{"formula": "monoclinic ordered MnCoGe₀.₂₅Si₀.₇₅", "sg": "Pm, No. 6", "xc": "DFT (r2SCAN)", "bulk modulus [GPa]": 167}
{"formula": "Zr3AlC", "sg": "Cmcm", "xc": "DFT (r2SCAN)", "formation energy [eV per atom]": -0.68}
{"formula": "orthorhombic Mg₃Te₂Se", "sg": "Cmc2₁, No. 36", "xc": "r²SCAN with spin-orbit coupling", "VBM spin splitting (r2SCAN) [meV]": 0.000, "r²SCAN linear spin-splitting constant α_VBM [eV Å]": 0.14, "Rashba-like share of the spin pattern at the top of the valence band (r2SCAN meta-GGA) [%]": 65, "r²SCAN VB-edge uniaxial spin fraction [%]": 98, "overall single-axis fraction of the VBM spin texture (r2SCAN) [%]": 94}
{"formula": "hexagonal Ti₅CuSb₃", "sg": "P6₃/mcm, No. 193", "xc": "DFT (r2SCAN)", "cell volume per atom [A^3/atom]": 17.5}
{"formula": "alpha-NaFeO2-type SrHfN₂", "sg": "R-3m, No. 166", "case": "(10-14) face", "xc": "DFT (r2SCAN)", "ionization potential (IP) [eV]": 2.93}
{"formula": "monoclinic Ag₂CdSnTe₃S", "sg": "Cm, No. 8", "case": "(130) face", "xc": "r²SCAN+rVV10", "surface energy γ [J/m^2]": 0.43}
{"formula": "orthorhombic ordered CdTe₀.₇₅Se₀.₂₅", "sg": "Pmm2, No. 25", "xc": "an optimally tuned hybrid (PBE-based, with a spin-orbit correction)", "theoretical lowest direct band gap minus fundamental band gap from the optimally tuned hybrid [eV]": 0.00}
{"formula": "PdBi", "sg": "P63/mmc", "case": "(11-20) surface", "xc": "DFT (r2SCAN)", "WF [eV]": 4.37}
{"formula": "tetragonal Ba₂AgTe₄", "sg": "P-4m2, No. 115", "case": "(111) face", "xc": "DFT (r2SCAN)", "surface energy γ [J/m^2]": 0.41}
{"formula": "tetragonal Fe₄Ni₃", "sg": "I4/mmm, No. 139", "case": "(101) face", "xc": "DFT (r2SCAN)", "WF [eV]": 4.16}
{"formula": "CaRh2O4", "sg": "Pnma", "case": "compare: elements", "xc": "DFT (LDA)", "DFT-LDA bandgap Eg [eV]": 0.82}
{"formula": "La2Rh3Ga", "sg": "R-3m", "case": "(0001) surface", "xc": "the study of adsorption in HSE06 (starting from r²SCAN's structures)", "CO adsorption energy (HSE06) [eV]": -2.64}
{"formula": "orthorhombic NaLi₂MnO₄", "sg": "Pmn2₁, No. 31", "xc": "r²SCAN+U", "bulk modulus [GPa]": 60}
{"formula": "KYSiS4", "sg": "P21", "case": "gap: HSE06, wavelength: 589, thickness: 500", "xc": "DFT (r2SCAN)", "theoretical Kane parameter Ep for the transition across the lowest direct bandgap [eV]": 0.01}
{"formula": "trigonal Mg₃Nb₆O₁₁", "sg": "P-3m1, No. 164", "xc": "DFT (PBEsol)", "shear modulus [GPa]": 89, "modulus of elasticity [GPa]": 231}
{"formula": "tetragonal Lu₆Al₂C", "sg": "P4/mmm, No. 123", "case": "(001) face", "xc": "r²SCAN+rVV10", "surface energy γ [J/m^2]": 1.33}
{"formula": "rhombohedral YIr₃", "sg": "R-3m, No. 166", "case": "(01-15) face", "xc": "DFT (r2SCAN)", "WF [eV]": 4.22}
{"formula": "trigonal Y₂ThC₂", "sg": "P-3m1, No. 164", "xc": "vdW-DF3-opt2", "crystal density [g/cm3]": 6.71}
{"formula": "tetragonal RbInTe₂", "sg": "I4/mcm, No. 140", "xc": "DD-r²SCANH with spin-orbit coupling", "DD-r2SCANH minimum direct gap minus fundamental gap [eV]": 0.55}
{"formula": "orthorhombic LaYbSe₃", "sg": "Cmcm, No. 63", "case": "(130) face", "xc": "r²SCAN+rVV10", "WF [eV]": 4.41}
{"formula": "delafossite CuAlO₂", "sg": "R-3m, No. 166", "xc": "B3LYP", "theoretical bandgap [eV]": 3.82}
{"formula": "orthorhombic Mg₅AgGa₂", "sg": "Pbam, No. 55", "xc": "DFT (r2SCAN)", "net magnetization [μ_B/atom]": 0.00}
{"formula": "Zr6CuBi2", "sg": "P-62m", "case": "(21-30) surface", "xc": "DFT (r2SCAN)", "surface energy γ [J/m^2]": 1.51}
{"formula": "rhombohedral Pb₄Sb₂Te₇", "sg": "R-3m, No. 166", "xc": "r²SCAN+rVV10", "shear modulus [GPa]": 23, "modulus of elasticity [GPa]": 57}